First-principles data

* wurtzite GaN with Ca on 8.33% of the cation sites and Hf on 8.33% of the cation sites, (0001) film at -2% biaxial strain, one quasi-random Ga40Ca4Hf4N48 cell: DFT (r2SCAN) (remark: not checked against measurements) static permittivity perpendicular to c (at fixed strain) 9.92, static permittivity along c (at fixed strain) 11.96